Simulation summary

Within binary-encounter-Bethe (BEB) theory on G0W0 levels//ωB97X-D3(BJ), gaseous Cu(CO)2 (name: dicarbonylcopper) (remark: not checked against measurements) is found to have an electron-impact ionization rate coefficient (Maxwellian electrons, kT = 2 eV) of 9.3e-16 m³/s, an electron-impact ionization rate coefficient (Maxwellian electrons, kT = 3 eV) of 3.9e-15 m³/s, an electron-impact ionization rate coefficient (Maxwellian electrons, kT = 5 eV) of 1.6e-14 m³/s and an electron-impact ionization rate coefficient (Maxwellian electrons, kT = 10 eV) of 6.9e-14 m³/s.

gaseous FeCpMe(CO) (name: carbonyl(cyclopentadienyl)(methyl)iron) was studied in binary-encounter-Bethe (BEB) theory on G0W0 levels//ωB97X-D3(BJ) (remark: not checked against measurements), where its electron-impact ionization rate coefficient (Maxwellian electrons, kT = 2 eV) equals 8.4e-16 m³/s, its electron-impact ionization rate coefficient (Maxwellian electrons, kT = 3 eV) equals 5.5e-15 m³/s, its electron-impact ionization rate coefficient (Maxwellian electrons, kT = 5 eV) equals 3.1e-14 m³/s and its electron-impact ionization rate coefficient (Maxwellian electrons, kT = 10 eV) equals 1.5e-13 m³/s.

Within binary-encounter-Bethe (BEB) theory on G0W0 levels//ωB97X-D3(BJ), gaseous Mo(C4H6)(CO)3 (name: (butadiene)tricarbonylmolybdenum) (remark: not checked against measurements) is found to have an electron-impact ionization rate coefficient (Maxwellian electrons, kT = 2 eV) of 1.4e-15 m³/s, an electron-impact ionization rate coefficient (Maxwellian electrons, kT = 3 eV) of 8e-15 m³/s, an electron-impact ionization rate coefficient (Maxwellian electrons, kT = 5 eV) of 4.1e-14 m³/s and an electron-impact ionization rate coefficient (Maxwellian electrons, kT = 10 eV) of 1.9e-13 m³/s.

gaseous SbCl2(NEt2) (name: dichloro(diethylamido)antimony) was studied in binary-encounter-Bethe (BEB) theory on G0W0 levels//ωB97X-D3(BJ) (remark: not checked against measurements), where its electron-impact ionization rate coefficient (Maxwellian electrons, kT = 2 eV) equals 6.5e-16 m³/s, its electron-impact ionization rate coefficient (Maxwellian electrons, kT = 3 eV) equals 5.4e-15 m³/s, its electron-impact ionization rate coefficient (Maxwellian electrons, kT = 5 eV) equals 3.5e-14 m³/s and its electron-impact ionization rate coefficient (Maxwellian electrons, kT = 10 eV) equals 1.8e-13 m³/s.

Within binary-encounter-Bethe (BEB) theory on G0W0 levels//ωB97X-D3(BJ), gaseous Hf(NCO)3 (name: tris(isocyanato)hafnium) (remark: not checked against measurements) is found to have an electron-impact ionization rate coefficient (Maxwellian electrons, kT = 2 eV) of 5.1e-16 m³/s, an electron-impact ionization rate coefficient (Maxwellian electrons, kT = 3 eV) of 3.5e-15 m³/s, an electron-impact ionization rate coefficient (Maxwellian electrons, kT = 5 eV) of 2.1e-14 m³/s and an electron-impact ionization rate coefficient (Maxwellian electrons, kT = 10 eV) of 1.1e-13 m³/s.

Within binary-encounter-Bethe (BEB) theory on Hartree-Fock orbitals with an ωB97M-V threshold, gaseous Co(CF3)(CO)3 (name: tricarbonyl(trifluoromethyl)cobalt) (remark: not checked against measurements; its ionization threshold is unsure; a ground state's spin is unsure) is found to have an electron-impact ionization rate coefficient (Maxwellian electrons, kT = 2 eV) of 1.6e-16 m³/s, an electron-impact ionization rate coefficient (Maxwellian electrons, kT = 3 eV) of 1.2e-15 m³/s, an electron-impact ionization rate coefficient (Maxwellian electrons, kT = 5 eV) of 9.1e-15 m³/s and an electron-impact ionization rate coefficient (Maxwellian electrons, kT = 10 eV) of 6.2e-14 m³/s.

gaseous TeEt2 (name: diethyltellurium) was studied in binary-encounter-Bethe (BEB) theory on G0W0 levels//ωB97X-D3(BJ) (remark: not checked against measurements), where its electron-impact ionization rate coefficient (Maxwellian electrons, kT = 2 eV) equals 1.2e-15 m³/s, its electron-impact ionization rate coefficient (Maxwellian electrons, kT = 3 eV) equals 7e-15 m³/s, its electron-impact ionization rate coefficient (Maxwellian electrons, kT = 5 eV) equals 3.5e-14 m³/s and its electron-impact ionization rate coefficient (Maxwellian electrons, kT = 10 eV) equals 1.5e-13 m³/s.

Within binary-encounter-Bethe (BEB) theory on G0W0 levels//ωB97X-D3(BJ), gaseous GaBr3(py) (name: tribromo(pyridine)gallium) (remark: not checked against measurements) is found to have an electron-impact ionization rate coefficient (Maxwellian electrons, kT = 2 eV) of 9.8e-16 m³/s, an electron-impact ionization rate coefficient (Maxwellian electrons, kT = 3 eV) of 7.6e-15 m³/s, an electron-impact ionization rate coefficient (Maxwellian electrons, kT = 5 eV) of 4.6e-14 m³/s and an electron-impact ionization rate coefficient (Maxwellian electrons, kT = 10 eV) of 2.2e-13 m³/s.

gaseous SnI2 (name: tin diiodide) was studied in binary-encounter-Bethe (BEB) theory on G0W0 levels//ωB97X-D3(BJ) (remark: not checked against measurements), where its electron-impact ionization rate coefficient (Maxwellian electrons, kT = 2 eV) equals 1.2e-15 m³/s, its electron-impact ionization rate coefficient (Maxwellian electrons, kT = 3 eV) equals 7.7e-15 m³/s, its electron-impact ionization rate coefficient (Maxwellian electrons, kT = 5 eV) equals 4e-14 m³/s and its electron-impact ionization rate coefficient (Maxwellian electrons, kT = 10 eV) equals 1.6e-13 m³/s.

gaseous Sb(CF3)3 (name: tris(trifluoromethyl)antimony) was studied in binary-encounter-Bethe (BEB) theory on G0W0 levels//ωB97X-D3(BJ) (remark: not checked against measurements), where its electron-impact ionization rate coefficient (Maxwellian electrons, kT = 2 eV) equals 1.1e-16 m³/s, its electron-impact ionization rate coefficient (Maxwellian electrons, kT = 3 eV) equals 1.2e-15 m³/s, its electron-impact ionization rate coefficient (Maxwellian electrons, kT = 5 eV) equals 1.1e-14 m³/s and its electron-impact ionization rate coefficient (Maxwellian electrons, kT = 10 eV) equals 8.1e-14 m³/s.

gaseous SbH2(SiH3) (name: dihydrido(silyl)antimony) was studied in binary-encounter-Bethe (BEB) theory on G0W0 levels//ωB97X-D3(BJ) (remark: not checked against measurements), where its electron-impact ionization rate coefficient (Maxwellian electrons, kT = 2 eV) equals 4.8e-16 m³/s, its electron-impact ionization rate coefficient (Maxwellian electrons, kT = 3 eV) equals 3.6e-15 m³/s, its electron-impact ionization rate coefficient (Maxwellian electrons, kT = 5 eV) equals 2.1e-14 m³/s and its electron-impact ionization rate coefficient (Maxwellian electrons, kT = 10 eV) equals 9.4e-14 m³/s.

gaseous Zr(OMe)4(NHMe2) (name: (dimethylamine)tetramethoxozirconium) was studied in binary-encounter-Bethe (BEB) theory on G0W0 levels//ωB97X-D3(BJ) (remark: not checked against measurements), where its electron-impact ionization rate coefficient (Maxwellian electrons, kT = 2 eV) equals 8.4e-16 m³/s, its electron-impact ionization rate coefficient (Maxwellian electrons, kT = 3 eV) equals 6.7e-15 m³/s, its electron-impact ionization rate coefficient (Maxwellian electrons, kT = 5 eV) equals 4.3e-14 m³/s and its electron-impact ionization rate coefficient (Maxwellian electrons, kT = 10 eV) equals 2.3e-13 m³/s.

gaseous Ag(PH3) (name: (phosphine)silver) was studied in binary-encounter-Bethe (BEB) theory on G0W0 levels//ωB97X-D3(BJ) (remark: not checked against measurements), where its electron-impact ionization rate coefficient (Maxwellian electrons, kT = 2 eV) equals 2.2e-15 m³/s, its electron-impact ionization rate coefficient (Maxwellian electrons, kT = 3 eV) equals 8.4e-15 m³/s, its electron-impact ionization rate coefficient (Maxwellian electrons, kT = 5 eV) equals 3.1e-14 m³/s and its electron-impact ionization rate coefficient (Maxwellian electrons, kT = 10 eV) equals 1.1e-13 m³/s.

gaseous Fe(C2Me2)(CO)4 (name: (2-butyne)tetracarbonyliron) was studied in binary-encounter-Bethe (BEB) theory on G0W0 levels//ωB97X-D3(BJ) (remark: not checked against measurements), where its electron-impact ionization rate coefficient (Maxwellian electrons, kT = 2 eV) equals 8.2e-16 m³/s, its electron-impact ionization rate coefficient (Maxwellian electrons, kT = 3 eV) equals 5.2e-15 m³/s, its electron-impact ionization rate coefficient (Maxwellian electrons, kT = 5 eV) equals 3.1e-14 m³/s and its electron-impact ionization rate coefficient (Maxwellian electrons, kT = 10 eV) equals 1.6e-13 m³/s.

gaseous RhH2F (name: fluorodihydridorhodium) was studied in binary-encounter-Bethe (BEB) theory on Hartree-Fock orbitals with an ωB97M-V threshold (remark: not checked against measurements; a species has a lower, rearranged form), where its electron-impact ionization rate coefficient (Maxwellian electrons, kT = 2 eV) equals 1e-16 m³/s.

gaseous MoCpCl(CO)3 (name: tricarbonylchloro(cyclopentadienyl)molybdenum) was studied in binary-encounter-Bethe (BEB) theory on G0W0 levels//ωB97X-D3(BJ) (remark: not checked against measurements), where its electron-impact ionization rate coefficient (Maxwellian electrons, kT = 2 eV) equals 1.2e-15 m³/s, its electron-impact ionization rate coefficient (Maxwellian electrons, kT = 3 eV) equals 8e-15 m³/s, its electron-impact ionization rate coefficient (Maxwellian electrons, kT = 5 eV) equals 4.4e-14 m³/s and its electron-impact ionization rate coefficient (Maxwellian electrons, kT = 10 eV) equals 2.1e-13 m³/s.

Within binary-encounter-Bethe (BEB) theory on G0W0 levels//ωB97X-D3(BJ), gaseous S(NHMe)(NEtMe) (name: (ethylmethylamido)(methylamido)sulfur) (remark: not checked against measurements) is found to have an electron-impact ionization rate coefficient (Maxwellian electrons, kT = 2 eV) of 7.3e-16 m³/s, an electron-impact ionization rate coefficient (Maxwellian electrons, kT = 3 eV) of 5.1e-15 m³/s, an electron-impact ionization rate coefficient (Maxwellian electrons, kT = 5 eV) of 3e-14 m³/s and an electron-impact ionization rate coefficient (Maxwellian electrons, kT = 10 eV) of 1.5e-13 m³/s.

Within binary-encounter-Bethe (BEB) theory on G0W0 levels//ωB97X-D3(BJ), gaseous SbBr (name: antimony monobromide) (remark: not checked against measurements) is found to have an electron-impact ionization rate coefficient (Maxwellian electrons, kT = 2 eV) of 6.8e-16 m³/s, an electron-impact ionization rate coefficient (Maxwellian electrons, kT = 3 eV) of 4.3e-15 m³/s, an electron-impact ionization rate coefficient (Maxwellian electrons, kT = 5 eV) of 2.2e-14 m³/s and an electron-impact ionization rate coefficient (Maxwellian electrons, kT = 10 eV) of 9.1e-14 m³/s.

gaseous Y(OH) (name: hydroxoyttrium) was studied in binary-encounter-Bethe (BEB) theory on G0W0 levels//ωB97X-D3(BJ) (remark: not checked against measurements), where its electron-impact ionization rate coefficient (Maxwellian electrons, kT = 2 eV) equals 3.5e-15 m³/s, its electron-impact ionization rate coefficient (Maxwellian electrons, kT = 3 eV) equals 1.3e-14 m³/s, its electron-impact ionization rate coefficient (Maxwellian electrons, kT = 5 eV) equals 4e-14 m³/s and its electron-impact ionization rate coefficient (Maxwellian electrons, kT = 10 eV) equals 1.1e-13 m³/s.

gaseous Hf(NCO) (name: (isocyanato)hafnium) was studied in binary-encounter-Bethe (BEB) theory on Hartree-Fock orbitals with an ωB97M-V threshold (remark: not checked against measurements; its ionization threshold is unsure), where its electron-impact ionization rate coefficient (Maxwellian electrons, kT = 2 eV) equals 1.7e-15 m³/s, its electron-impact ionization rate coefficient (Maxwellian electrons, kT = 3 eV) equals 7.6e-15 m³/s and its electron-impact ionization rate coefficient (Maxwellian electrons, kT = 5 eV) equals 2.9e-14 m³/s.

gaseous PdBr2 (name: palladium dibromide) was studied in binary-encounter-Bethe (BEB) theory on G0W0 levels//ωB97X-D3(BJ) (remark: not checked against measurements), where its electron-impact ionization rate coefficient (Maxwellian electrons, kT = 2 eV) equals 5.6e-16 m³/s, its electron-impact ionization rate coefficient (Maxwellian electrons, kT = 3 eV) equals 4.3e-15 m³/s, its electron-impact ionization rate coefficient (Maxwellian electrons, kT = 5 eV) equals 2.5e-14 m³/s and its electron-impact ionization rate coefficient (Maxwellian electrons, kT = 10 eV) equals 1.2e-13 m³/s.

Within binary-encounter-Bethe (BEB) theory on G0W0 levels//ωB97X-D3(BJ), gaseous SiBr2I (name: dibromoiodosilyl radical) (remark: not checked against measurements) is found to have an electron-impact ionization rate coefficient (Maxwellian electrons, kT = 2 eV) of 7.3e-16 m³/s, an electron-impact ionization rate coefficient (Maxwellian electrons, kT = 3 eV) of 5.5e-15 m³/s, an electron-impact ionization rate coefficient (Maxwellian electrons, kT = 5 eV) of 3.3e-14 m³/s and an electron-impact ionization rate coefficient (Maxwellian electrons, kT = 10 eV) of 1.5e-13 m³/s.

Within binary-encounter-Bethe (BEB) theory on G0W0 levels//ωB97X-D3(BJ), gaseous Sn(CH2Ph)Cl3 (name: (benzyl)trichlorotin) (remark: not checked against measurements) is found to have an electron-impact ionization rate coefficient (Maxwellian electrons, kT = 2 eV) of 7.5e-16 m³/s, an electron-impact ionization rate coefficient (Maxwellian electrons, kT = 3 eV) of 6.3e-15 m³/s, an electron-impact ionization rate coefficient (Maxwellian electrons, kT = 5 eV) of 4.1e-14 m³/s and an electron-impact ionization rate coefficient (Maxwellian electrons, kT = 10 eV) of 2.2e-13 m³/s.

Within binary-encounter-Bethe (BEB) theory on G0W0 levels//ωB97X-D3(BJ), gaseous AsEt (name: ethylarsenic) (remark: not checked against measurements) is found to have an electron-impact ionization rate coefficient (Maxwellian electrons, kT = 2 eV) of 5.4e-16 m³/s, an electron-impact ionization rate coefficient (Maxwellian electrons, kT = 3 eV) of 3.5e-15 m³/s, an electron-impact ionization rate coefficient (Maxwellian electrons, kT = 5 eV) of 1.9e-14 m³/s and an electron-impact ionization rate coefficient (Maxwellian electrons, kT = 10 eV) of 8.5e-14 m³/s.

Within binary-encounter-Bethe (BEB) theory on G0W0 levels//ωB97X-D3(BJ), gaseous C2F5CN (name: pentafluoropropionitrile) (remark: not checked against measurements) is found to have an electron-impact ionization rate coefficient (Maxwellian electrons, kT = 2 eV) of 2.7e-17 m³/s, an electron-impact ionization rate coefficient (Maxwellian electrons, kT = 3 eV) of 4.5e-16 m³/s, an electron-impact ionization rate coefficient (Maxwellian electrons, kT = 5 eV) of 5.3e-15 m³/s and an electron-impact ionization rate coefficient (Maxwellian electrons, kT = 10 eV) of 4.4e-14 m³/s.

gaseous InF3(CO) (name: carbonyltrifluoroindium) was studied in binary-encounter-Bethe (BEB) theory on G0W0 levels//ωB97X-D3(BJ) (remark: not checked against measurements), where its electron-impact ionization rate coefficient (Maxwellian electrons, kT = 2 eV) equals 3.9e-17 m³/s, its electron-impact ionization rate coefficient (Maxwellian electrons, kT = 3 eV) equals 5.8e-16 m³/s, its electron-impact ionization rate coefficient (Maxwellian electrons, kT = 5 eV) equals 6e-15 m³/s and its electron-impact ionization rate coefficient (Maxwellian electrons, kT = 10 eV) equals 4.4e-14 m³/s.

gaseous Mg(NHMe)(NEtMe) (name: (ethylmethylamido)(methylamido)magnesium) was studied in binary-encounter-Bethe (BEB) theory on G0W0 levels//ωB97X-D3(BJ) (remark: not checked against measurements), where its electron-impact ionization rate coefficient (Maxwellian electrons, kT = 2 eV) equals 1.1e-15 m³/s, its electron-impact ionization rate coefficient (Maxwellian electrons, kT = 3 eV) equals 6.5e-15 m³/s, its electron-impact ionization rate coefficient (Maxwellian electrons, kT = 5 eV) equals 3.4e-14 m³/s and its electron-impact ionization rate coefficient (Maxwellian electrons, kT = 10 eV) equals 1.6e-13 m³/s.

Within binary-encounter-Bethe (BEB) theory on G0W0 levels//ωB97X-D3(BJ), gaseous ZnMe(NHtBu) (name: (tert-butylamido)(methyl)zinc) (remark: not checked against measurements) is found to have an electron-impact ionization rate coefficient (Maxwellian electrons, kT = 2 eV) of 5.9e-16 m³/s, an electron-impact ionization rate coefficient (Maxwellian electrons, kT = 3 eV) of 4.3e-15 m³/s, an electron-impact ionization rate coefficient (Maxwellian electrons, kT = 5 eV) of 2.7e-14 m³/s and an electron-impact ionization rate coefficient (Maxwellian electrons, kT = 10 eV) of 1.4e-13 m³/s.

Within binary-encounter-Bethe (BEB) theory on G0W0 levels//ωB97X-D3(BJ), gaseous HC3N (name: cyanoacetylene) (remark: not checked against measurements) is found to have an electron-impact ionization rate coefficient (Maxwellian electrons, kT = 2 eV) of 8.7e-17 m³/s, an electron-impact ionization rate coefficient (Maxwellian electrons, kT = 3 eV) of 9.3e-16 m³/s, an electron-impact ionization rate coefficient (Maxwellian electrons, kT = 5 eV) of 7.3e-15 m³/s and an electron-impact ionization rate coefficient (Maxwellian electrons, kT = 10 eV) of 4.3e-14 m³/s.

gaseous NbCl5(py) (name: pentachloro(pyridine)niobium) was studied in binary-encounter-Bethe (BEB) theory on G0W0 levels//ωB97X-D3(BJ) (remark: not checked against measurements), where its electron-impact ionization rate coefficient (Maxwellian electrons, kT = 2 eV) equals 8e-16 m³/s, its electron-impact ionization rate coefficient (Maxwellian electrons, kT = 3 eV) equals 7.2e-15 m³/s, its electron-impact ionization rate coefficient (Maxwellian electrons, kT = 5 eV) equals 4.9e-14 m³/s and its electron-impact ionization rate coefficient (Maxwellian electrons, kT = 10 eV) equals 2.5e-13 m³/s.

Within binary-encounter-Bethe (BEB) theory on G0W0 levels//ωB97X-D3(BJ), gaseous Zr(OtBu)2 (name: bis(tert-butoxo)zirconium) (remark: not checked against measurements; spin-contaminated) is found to have an electron-impact ionization rate coefficient (Maxwellian electrons, kT = 2 eV) of 3.3e-15 m³/s, an electron-impact ionization rate coefficient (Maxwellian electrons, kT = 3 eV) of 1.4e-14 m³/s, an electron-impact ionization rate coefficient (Maxwellian electrons, kT = 5 eV) of 6.1e-14 m³/s and an electron-impact ionization rate coefficient (Maxwellian electrons, kT = 10 eV) of 2.6e-13 m³/s.

gaseous TeBr4 (name: tellurium tetrabromide) was studied in binary-encounter-Bethe (BEB) theory on G0W0 levels//ωB97X-D3(BJ) (remark: not checked against measurements), where its electron-impact ionization rate coefficient (Maxwellian electrons, kT = 2 eV) equals 8.9e-16 m³/s, its electron-impact ionization rate coefficient (Maxwellian electrons, kT = 3 eV) equals 6.9e-15 m³/s, its electron-impact ionization rate coefficient (Maxwellian electrons, kT = 5 eV) equals 4.1e-14 m³/s and its electron-impact ionization rate coefficient (Maxwellian electrons, kT = 10 eV) equals 1.9e-13 m³/s.